First-principles data

- As vacancy with added H near the Al$_2$O$_3$/As-terminated In$_{0.5}$Ga$_{0.5}$As(001) interface, interface 1 (Al$_2$O$_3$ on the upper As-terminated In$_{0.5}$Ga$_{0.5}$As(001) face), 1.1 Å into the In$_{0.5}$Ga$_{0.5}$As: HISS (remark: one site in one model; shallow levels aren't counted) lowest-energy charge state over the entire In$_{0.5}$Ga$_{0.5}$As bandgap 2 e
- As vacancy near the interface of pseudomorphic In$_{0.5}$Al$_{0.5}$As on In$_{0.5}$Ga$_{0.5}$As(001), In$_{0.5}$Al$_{0.5}$As side of interface 2, d = 8.1 Å, NN = 2 Al + 2 In: r2SCAN (remark: one site in one model; shallow levels aren't counted) lowest-energy charge state over the entire In$_{0.5}$Ga$_{0.5}$As bandgap 1 e